the reaction Ru(tmm)(CO)3* → Ru(tmm)(CO)2* + CO* on Ru(0001), tmm: trimethylenemethane | optB88-vdW//rev-vdW-DF2 (remark: the same calculation in rev-vdW-DF2 missed its lab check; the saddle is mainly another motion than the bond's breaking) | transition-state energy relative to the adsorbed reactant 0.24 eV | saddle-point energy with respect to the gaseous reactant -2.98 eV
α-Al2O3 [No. 167], O_{i}–Cl_{O} center, in its lowest form at each charge | hybrid DFT (HSE06) (remark: not checked against measurements) | (+1/-1) charge transition level above the VBM at -1.5% hydrostatic volume change 3.822 eV | (+1/-1) charge transition level above the VBM at +1.5% hydrostatic volume change 3.818 eV | thermodynamic transition level ε(+1/-1) relative to the valence band maximum under -2% biaxial strain in the (001) plane 3.759 eV | thermodynamic transition level ε(+1/-1) relative to the valence band maximum under +2% biaxial strain in the (001) plane 3.646 eV | thermodynamic transition level (+1/-1) relative to the valence band maximum, uniaxial stress along [100] giving -1% strain, energetically preferred orientation 3.841 eV | thermodynamic transition level (+1/-1) relative to the valence band maximum, uniaxial stress along [100] giving +1% strain, energetically preferred orientation 3.826 eV
a-Ga-Zn-O (cation ratio Ga:Zn = 5:1), Ga atom (bonded to 4 O; 3.42 Å from the defect) at an O vacancy holding one H (charge -1; as H on metal; the missing O was bonded to 3 Ga; nearest metals Ga at 1.3 Å, Ga at 2.0 Å, Ga at 2.4 Å, Ga at 3.0 Å and Ga at 3.5 Å) | DFT (r2SCAN) (remark: such values missed their lab check; a learned potential made the glass; metals trap two of the electrons, and in HSE06 such forms are almost never as stable as charge +1) | ⁷¹Ga NMR quadrupolar coupling parameter C_Q 41.8 MHz | asymmetry parameter η of the electric field gradient tensor 0.28
InGaZnO4:Ge (R3m, 25% substitution on the Zn site, [Ge] = 3.1×10²¹ cm⁻³), crystal with Ga and Zn in separate layers, periodic array of neutral dopants, at the undoped r2SCAN lattice, no spin-orbit coupling | HSE06 on r2SCAN geometries (remark: not checked against measurements) | doping-induced conduction band edge shift (aligned at the host cores) -0.829 eV | conduction-band-edge spectral weight after doping 92 % | Ge-projected weight of the conduction-band edge 5.7 %
m-HfO2, Mo_{i}, charge +2, spin 1, about Ci symmetry, nucleus: Hf with 7 O at 2.03 to 2.23 Å, 3.83 Å from the atom with the most spin, mean of 2 alike | r2SCAN on HSE06 geometries (remark: the ground state is unsure) | local spin population from Voronoi analysis 0.006 electrons
In-Ga-Zn oxide (amorphous, 1:1:2 metal atomic ratio), O atom (bonded to 1 In, 1 Ga and 2 Zn; 2.57 Å from the defect) at an O vacancy holding one H (charge -1; as H on metal; the missing O was bonded to 1 In, 1 Ga and 2 Zn; nearest metals Zn at 1.9 Å, Zn at 1.9 Å, In at 2.5 Å, Ga at 2.9 Å and In at 3.4 Å) | DFT (r2SCAN) (remark: such values missed their lab check; a learned potential made the glass; it may ionize in a larger cell; metals trap two of the electrons, and in HSE06 such forms are almost never as stable as charge +1; includes a lasting rearrangement of the glass) | C_Q (e²qQ/h) of ¹⁷O 2.44 MHz | asymmetry parameter η of the electric field gradient tensor 0.61
isolated neutral B–Zn atom pair, lowest electronic state found, the interaction energy over the bare nuclei's repulsion | scalar-relativistic r2SCAN (remark: not checked against measurements) | interatomic screening function at 0.35 Å separation 0.138 | interatomic screening function at 0.4 Å separation 0.114 | interatomic screening function at 0.45 Å separation 0.0940 | interatomic screening function at 0.5 Å separation 0.0768 | interatomic screening function at 0.6 Å separation 0.0500 | interatomic screening function at 0.7 Å separation 0.0331
uncovered TiN(100) surface, reaction SiH4 → SiH3* + H* (dissociative adsorption), 1.16 nm² cell | r2SCAN+rVV10 (remark: this method missed its lab check on barriers; its electronic state is in doubt) | ΔE‡ (from the adsorbed state) 0.66 eV | E_TS relative to separated reactants 0.17 eV | reverse barrier height E_b,rev 0.45 eV | effective energy barrier (largest climb from any state to any later state on the path) 0.66 eV
amorphous InGaZnO4, O atom (bonded to 2 In and 1 Ga; 3.57 Å from the defect) at an O vacancy (charge 0; the missing O was bonded to 2 In and 1 Ga; nearest metals Ga at 1.7 Å, In at 1.9 Å, In at 2.7 Å, In at 3.5 Å and In at 3.6 Å) | HSE06 on r2SCAN geometries (remark: such values missed their lab check; a learned potential made the glass) | C_Q (e²qQ/h) of ¹⁷O 5.66 MHz
In-Ga-Zn oxide (amorphous, 1:3:6 metal atomic ratio), O atom (bonded to 4 Zn; 3.45 Å from the defect) at interstitial H (charge -1; as a hydroxyl; nearest metals Zn at 2.5 Å, Zn at 2.5 Å, Zn at 2.6 Å, Zn at 2.8 Å and Zn at 3.0 Å) | HSE06 on r2SCAN geometries (remark: such values missed their lab check; a learned potential made the glass; it may ionize in a larger cell; metals trap two of the electrons, and in HSE06 such forms are almost never as stable as charge +1) | C_Q (e²qQ/h) of ¹⁷O -2.50 MHz
the (132) twin boundary in C54 TiSi2, with a the shortest axis and c the longest | DFT (PBEsol) (remark: not checked against measurements) | work of separation, W_sep 3.37 J/m²
cubic In2O3, V_{In}–N_{O} center, charge +4, C1 symmetry, local vibrational mode: the 6th highest of 6 found about its light atoms, mostly of atoms other than the defect's N | DFT (r2SCAN) (remark: further local modes may be missing) | fraction of the mode's kinetic energy on one O atom 1.24 Å from the defect N atom 0.34 | fraction of the mode's kinetic energy on one O atom 1.30 Å from the defect N atom 0.32 | fraction of the mode's kinetic energy on one O atom 1.23 Å from the defect N atom 0.28 | mode kinetic energy fraction on the defect N 0.05
interstitial H near the interface of amorphous HfO2 on amorphous InGaZn4O7, 1.1 Å into the amorphous HfO2 from interface 1, bonded to 1 O at charge +1, bonded to 1 Hf + 1 Zn at charge -1, Fermi level at the VBM of amorphous InGaZn4O7, against H2 molecules | hybrid DFT (HSE06) (remark: one site in one model; its depth differs with its charge; not checked against measurements) | formation energy (q = -1) 3.57 eV
C14 Cu2Cd, (10-11) top surface, current along [-12-10], single crystal with fully diffuse surfaces | r2SCAN + a Boltzmann size-effect model (remark: not checked against measurements; its bulk resistivity comes from a calculation that missed its lab check) | 295 K resistivity of a 5 nm-thick film 12.6 μΩ cm | 295 K resistivity of a 10 nm-thick film 9.79 μΩ cm | 295 K resistivity of a 20 nm-thick film 8.15 μΩ cm
intermediate in the gas-phase ligand metathesis Ta(CH3)3Cl2 + AlH3 → TaH(CH3)3Cl + AlH2Cl, singlet, with both the old and the new bonds | ωB97X-D3(BJ) | S − S(separated reactants) at 298 K and 1 bar -157.2 J/(mol K) | additional inter-reactant Ta–Al bond distance 3.09 Å | order of the additional tantalum-aluminum bond between the two reacting species from Mayer analysis 0.23 | Hirshfeld charge of the first reactant fragment 0.07 e
aqueous conversion of [Zn(C2H3O2)(OH)(H2O)3] (trigonal bipyramidal, singlet, ligand bound by 1 carboxyl O) to [Zn(C2H3O2)(OH)(H2O)2] (tetrahedral, singlet, ligand bound by 1 carboxyl O), balanced by liquid water; ligand, in any protonation state: acetate | PBE0-D3(BJ)/SMD//B3LYP-D4 with no outer waters (remark: not checked against measurements) | standard Gibbs energy difference (products − reactants) at 25 °C -11.4 kJ mol⁻¹